the reaction Co(CH2CHCH2)* → Co* + CH2CHCH2* on Co/Si-terminated CoSi(100) | RPBE//rev-vdW-DF2 (remark: this method puts whole depositions too far uphill) | energy of reaction with all species adsorbed separately 0.51 eV
otherwise clean Si(001)-2×1 with in-plane strain ε∥ = −1.5%, reaction GeH3* → GeH2* + H* (decomposition of an adsorbed fragment; the group's H moves to a surface Si atom that is three or more bonds from its site, and its Ge atom bonds to a surface Si atom that is bonded to its site) at the two atoms of one dimer (Si-GeH3 and Si-H), 2.29 nm² surface cell | rev-vdW-DF2//r2SCAN+rVV10 (remark: not checked against measurements; a bare dimer is flat rather than buckled in some state) | ΔE_r (product at best site found) -0.41 eV
hydroxylated ZrO₂(-111) in the monoclinic phase, with 4.5 bridging OH/nm², reaction [C6H5N]H* + Hf(NMe2)4 → [C6H5N]Hf(NMe2)3* + HNMe2 (Hf(NMe2)4 = tetrakis(dimethylamido)hafnium) at a full inhibitor layer of aniline (bound by aniline + OH* → C6H6N* + H2O; 2.3 per nm²), less one molecule per cell,, 1.33 nm² supercell | optB88-vdW//r2SCAN+rVV10 (remark: not checked against measurements) | reaction energy with the products still adsorbed, referenced to the separated reactants -2.15 eV | energy of the separated products relative to the separated reactants -2.58 eV
Cl atom transfer from adsorbed AlH(CH₃)₂Cl to the Al-terminated Al₃Ta(110) surface, leaving AlH(CH₃)₂* | optB88-vdW//rev-vdW-DF2 (remark: this method puts whole depositions too far uphill) | energy of reaction with all species adsorbed separately -0.03 eV
(10-10)-oriented AlN with one Al–OH bond per surface Al and one N–H bond per surface N, etch step *Al + *OH + HCl(g) → *Al-Cl + H2O(g) (HCl turning OH into H2O), 0.93 nm² surface cell | rev-vdW-DF2//r2SCAN+rVV10 (remark: not checked against measurements; the surface is metastable, as it has a lower form) | energy of the separated products relative to the separated reactants -0.17 eV | energy of the adsorbed products relative to the separated reactants -0.64 eV | desorption energy of the gas-phase product 0.47 eV
amorphous SiO₂ surface bearing 4.1 OH groups per nm², reaction O-[C3H9Si]* + MoCl5 → O-MoCl4* + [C3H9Si]Cl at a full inhibitor layer of (dimethylamino)trimethylsilane (bound by SiMe3(NMe2) + H* → SiC3H9* + C2H7N; 2.8 per nm²), less one molecule per cell,, 1.45 nm² supercell | r2SCAN+rVV10 (remark: not checked against measurements; one patch of a glass that a learned potential made; the slab has a lower form) | reaction energy with the products still adsorbed, referenced to the separated reactants -0.32 eV | energy of the separated products relative to the separated reactants -0.05 eV
HF* + * → F* + H* on Cu(111), with * a surface site | optB88-vdW//rev-vdW-DF2 (remark: not checked against measurements) | energy of reaction with all species adsorbed separately -0.25 eV
MoO₂I₂* → MoO₂I* + I* on Mo(110) | optB88-vdW//rev-vdW-DF2 (remark: this method puts whole depositions too far uphill; a bond is so stretched that an adsorbate may be little more than its pieces) | energy of reaction with all species adsorbed separately -0.38 eV
clean Ru(0001) surface, reaction ethanedithiol → C2H5S2* + H* (by S-H scission; ethanedithiol = 1,2-ethanedithiol), 1.01 nm² supercell | optB88-vdW//r2SCAN+rVV10 (remark: not checked against measurements) | energy change from isolated reactants to adsorbed products, surface annealed -3.63 eV
Ge-terminated Si(001)-(2×1), clean apart from the reaction site, with Ge as the top atomic layer, reaction BH* → B* + H* (decomposition of an adsorbed fragment; the group's H moves to a surface Ge atom that is three or more bonds from its site) bridging neighbouring atoms of two dimers in one row (Ge and Ge), 2.36 nm² surface cell | HSE06-D3(BJ)//r2SCAN+rVV10 (remark: not checked against measurements; the reference surface relaxed to a lower form; the surface rearranged as it relaxed) | ΔE_r (product at best site found) 0.89 eV
loss of Cl from Al(N(CH₃)₂)3Cl* to form Al(N(CH₃)₂)3* + Cl* on the IrAl(110) facet with a mixed aluminum–iridium top layer | rev-vdW-DF2 (remark: this method puts whole depositions too far uphill) | energy of reaction with all species adsorbed separately -0.12 eV
reaction CpH* → (Cp)* + H* on Si-terminated MnP-type RhSi(011) (axes b < a < c) | optB88-vdW//rev-vdW-DF2 (remark: not checked against measurements) | energy of reaction with all species adsorbed separately 0.42 eV
breakdown of SiCl₂(CH₃)₂ already adsorbed on tungsten (110) into SiCl₂CH₃* and CH₃* | RPBE//rev-vdW-DF2 (remark: not checked against measurements) | energy of reaction with all species adsorbed separately -1.21 eV
splitting of surface-bound MoOBr₄ into surface-bound MoBr₄ and one oxygen adatom on the (001) face of beta-Mo₂N terminated by molybdenum and nitrogen | rev-vdW-DF2 (remark: this method puts whole depositions too far uphill) | energy of reaction with all species adsorbed separately -0.30 eV
the reaction N2O* → N2* + O* on Ir(111) | RPBE//rev-vdW-DF2 (remark: not checked against measurements) | energy of reaction with all species adsorbed separately -2.34 eV
reaction cyclo[CCHCHCHCH]* → CHCHCHCHC* on Si-terminated TiSi(210) (axes b < c < a) | RPBE//rev-vdW-DF2 (remark: not checked against measurements) | energy of reaction with all species adsorbed separately 0.53 eV